Calculated properties

Q: What does PBEsol give for Y₂Ir₃Si₅ (yttrium iridium silicide) (Ibam)?
A: The computed band gap is 0.00 eV.
As measured, it has a band gap of 0 eV (a metal, no gap).

Q: What does r2SCAN+U give for Fe₂Rh₃O₈ (iron rhodium oxide) (C2/m)?
A: The volume is 11.7 Å³/atom.